First-principles data

DyErNi3P3O (space group No. 129) | r2SCAN meta-GGA (remark: 4f levels left out) | calculated band gap: 0.00 eV
Mg2Cd2SeS3 (space group No. 160) | HSE06 hybrid DFT | calculated band gap: 2.21 eV
Rb2PdAs2 (space group No. 63) | HSE06 hybrid DFT | calculated band gap: 1.58 eV
cesium magnesium iodide (CsMgI3) (space group No. 194) | GW (G₀W₀@r²SCAN) | calculated band gap: 5.40 eV; vs experiment: band gap 4.8 eV (CsNiCl3 type, approximate value)
Nb4As3Se (space group No. 187) | r2SCAN meta-GGA | calculated band gap: 0.00 eV
SnONH (space group No. 62) | HSE06+D3 | calculated band gap: 3.62 eV
LiTa2AsTe2 (space group P63/mmc) | HSE06 hybrid DFT | calculated band gap: 0.00 eV
WMo2Se2S4 (space group No. 63) | HSE06+D3 | calculated band gap: 1.16 eV
Sr3SnS4 (space group No. 166) | HSE06 hybrid DFT | calculated band gap: 2.42 eV
ScInO3 (space group R-3) | HSE06 hybrid DFT | calculated band gap: 4.92 eV
B5CN4 (space group No. 82) | DFT (PBEsol) | calculated band gap: 0.00 eV
RbB2PO6 (space group No. 122) | r2SCAN meta-GGA | calculated band gap: 6.77 eV
Sn3Ge5Si2O20 (space group No. 3) | r2SCAN meta-GGA | calculated band gap: 2.54 eV
Sr4Ca2Cd3Sb6 (space group Pm) | r²SCAN+rVV10 | calculated band gap: 0.23 eV
cubic perovskite barium titanate | HSE06 hybrid DFT | calculated band gap: 3.26 eV; vs experiment: band gap 3.41 eV (thermal gap from high-temperature equilibrium conductivity (above 600 C), conductivity minimum vs PO2)
BaCdTe2 (space group Pnma) | HSE06 hybrid DFT | calculated band gap: 1.96 eV